Calculated properties

* Ti1 Zn6 in R$\bar{3}$m: SevenNet-0 (machine-learned potential) bulk elastic modulus 67 GPa
* Bi4 Pd1 Rh1 in P4/mmm: hybrid DFT (HSE06) bulk elastic modulus 88 GPa
* Ir1 Mg2 Zn2 in C2/c: DFT (PBEsol) bulk elastic modulus 94 GPa
* Ga1 Ir4 Mo1 Rh2 in P4/mmm: PET-MAD-S 1.6 (machine-learned potential) bulk elastic modulus 272 GPa
* Al4 Cu5 Ni1 in P3m1: PET-OMat-S (machine-learned potential) bulk elastic modulus 111 GPa
* Au1 Co1 Sn2 in P$\bar{3}$m1: PET-OMat-S (machine-learned potential) bulk elastic modulus 94 GPa
* Fe4 Mn4 Ni2 Pd1 Pt1 in Cm: MACE-MPA-0 (machine-learned potential) bulk elastic modulus 128 GPa
* Mo1 Nb6 Ta4 Ti1 in Imm2: MACE-MPA-0 (machine-learned potential) bulk elastic modulus 176 GPa